{"compound": "triclinic KTlAl2As4S10", "space_group": "P1", "method": "r²SCAN", "shear modulus [GPa]": 11, "Young's modulus [GPa]": 28}
{"compound": "orthorhombic MnHfO3", "space_group": "Ibca", "system": "neutral vacancy on the O sublattice (V_O), O-rich conditions", "method": "r²SCAN+U", "defect formation energy [eV]": 6.33}
{"compound": "triclinic BiZn7O3F13", "space_group": "P-1", "system": "(4-10) slab", "method": "band alignment in G0W0 (on r²SCAN's bands)", "remark": "about 0.6 eV less on a face of like energy", "ionisation energy by G0W0 [eV]": 9.49, "electron affinity by G0W0 at the most stable face [eV]": 6.65}
{"compound": "orthorhombic Ca2Mg2ThGe3O12", "space_group": "Ibca", "method": "r²SCAN", "energy of formation [eV per atom]": -2.70}
{"compound": "rhombohedral Mo2Se3S", "space_group": "R3m", "method": "HSE06", "calculated band gap [eV]": 1.54}
{"compound": "orthorhombic Cs2TiTeS2", "space_group": "Cmcm", "system": "(001) slab", "method": "r²SCAN", "surface energy [J/m²]": 0.19}
{"compound": "orthorhombic Y2NiRhSi2", "space_group": "Pmc2_1", "method": "r²SCAN", "shear modulus [GPa]": 55, "Young's modulus [GPa]": 144}
{"compound": "hexagonal CaRhPd6", "space_group": "P6_3/mmc", "method": "r²SCAN", "density [g/cm³]": 10.37, "energy above competing phases [meV/atom]": 53, "cohesive energy [eV/atom]": 4.25, "states at Fermi level [per eV per atom]": 1.05}